Simulation summary

amorphous SiO2 with a methylated surface, used as a model of SiOCH, having 2.8 Si-CH3 and 1.4 OH per square nanometer, reaction [C4H9O3P]H* + Ru(EtCp)(dmpd) → [C4H9O3P]Ru(EtCp)* + Hdmpd (Ru(EtCp)(dmpd) = (2,4-dimethylpentadienyl)(ethylcyclopentadienyl)ruthenium) at a full inhibitor layer of butylphosphonic acid (bound by BuPO3H2 + OH* → PC4H10O3* + H2O; 0.7 per nm²), 1.45 nm² cell; r²SCAN+rVV10 (remark: not checked against measurements; one patch of a glass that a learned potential made; the slab may have a lower form; the top may be a constrained point on the way into the layer); ΔE‡ relative to the separated reactants 0.82 eV